Simulation summary

According to optB88-vdW, Cd at the Al position (CdAl) (next to 1 Co) in CoAg₃Al₆ (P3m1, no. 156) (1 out of 18) (remark: doubtful: it includes the strain energy of another functional's geometry) has a substitution energy of 0.24 eV.
At the MS2 level, N at the O position (NO) in CaPd₃O₄ (Pm3̄n, no. 223) (1 out of 16) (remark: doubtful: it includes the strain energy of another functional's geometry) shows a substitution energy of 3.15 eV.
According to PBEsol, P at the Se position (PSe) (site 1 of 3) in Zn₆S₂Se₃Te (P3m1, no. 156) (1 out of 9) has a substitution energy of 1.58 eV.
At the PET-OMAD-S (machine-learned potential) level, N substituting for S in TaWS2Se2 (P-6m2) (1 in 8) (remark: doubtful: it includes the strain energy of another functional's geometry) shows a substitution energy of 1.60 eV.
At the r²SCAN level, Cu at the Pt position (CuPt) in Mg₂PtSi (P6₃/mmc, no. 194) (1 out of 8) (remark: doubtful: it includes the strain energy of another functional's geometry) shows a substitution energy of 2.79 eV.
According to PET-OMAD-S (machine-learned potential), Zn at the Ga position (ZnGa) (site 2 of 2) in BaGa₂ (P4/nmm, no. 129) (1 out of 16) has a substitution energy of 0.51 eV.
At the PBE level, Bi substituting for Si (site 1 of 3) in 6H-SiC (P63mc) (1 in 24) (remark: doubtful) shows a substitution energy of 6.44 eV.
According to r²SCAN, P substituting for As in Nb2CAs MAX phase (P63/mmc) (1 in 8) has a substitution energy of -0.45 eV.